Simulation summary

| compound | symmetry | functional | energy of formation [eV per atom] |
|---|---|---|---|
| CaIn2S4 | R3m, rhombohedral | PET-OMAD-S+D3(BJ) (machine-learned potential) | -0.96 |
| Sn2CuO3 | Pmmn | r²SCAN+D3(BJ) | -1.11 |